DFT results

BaN6 (barium nitride) (P21/m, No. 11); HSE06; mean nearest-neighbour (NN) distance of barium for a coordination number of 9 2.938 Å
ordered Ba0.5Sr0.5CdF4 (Cm, No. 8); r²SCAN; mean nearest-neighbour (NN) distance of barium for a coordination number of 9 2.758 Å; mean nearest-neighbour (NN) distance of strontium for a coordination number of 9 2.665 Å